First-principles data

| crystal | symmetry | method | result |
|---|---|---|---|
| BaIn2O4 | I4/mmm | r2SCAN+D3(BJ) | ρ 6.949 g/cm^3; average nearest-neighbor distance 2.119 Å; a-axis lattice constant 3.349 Å; lattice parameter c 18.37 Å; mean bond length between the Ba site and its 8 nearest neighbours 2.741 Å |
| TaMn2P2 | I4/mmm | PBEsol | ρ 9.567 g/cm^3; average nearest-neighbor distance 2.304 Å; a-axis lattice constant 3.731 Å; lattice parameter c 8.799 Å; mean bond length between the Ta site and its 16 nearest neighbours 2.871 Å |
| strontium zinc indium germanide SrZn2InGe | I4mm | r2SCAN | ρ 6.107 g/cm^3; average nearest-neighbor distance 2.781 Å; a-axis lattice constant 4.401 Å; lattice parameter c 11.39 Å; mean bond length between the Zn site and its 8 nearest neighbours 2.886 Å |
| yttrium vanadium sulfide YVS4 | I4_1/a | HSE06 | ρ 3.449 g/cm^3; average nearest-neighbor distance 2.257 Å; a-axis lattice constant 6.069 Å; lattice parameter c 14.02 Å; mean distance between the S site and its first-shell neighbors 2.145 Å |